Calculations on WTiN<sub>2</sub> [P-3m1, trigonal] with PBE yield a density of states within about 0.4 eV of the Fermi level of 0.282 states/eV per atom.

Calculations on a neutral Ga-site vacancy (site 2 of 2) in ordered In<sub>0.5</sub>Ga<sub>0.5</sub>N [P3m1, trigonal] (32 atoms/cell) with PBE yield a net spin moment of the cell of 2.989 μB and a largest spin moment on one atom of 0.457 μB.

With r2SCAN, we obtain for AlB2-type CaGa<sub>2</sub> (11-20) [P6/mmm, hexagonal] (6.5-Å-thick slab) (remark: doubtful: it includes the strain energy of another functional's geometry) a surface energy of 1.15 J/m2.

With PBEsol, we obtain for Sn substituting for As in ordered ThAs<sub>0.25</sub>P<sub>0.75</sub> [Im-3m, cubic] (on 1 of 4 sublattice sites) a density of states within about 0.4 eV of the Fermi level of 0.719 states/eV per atom.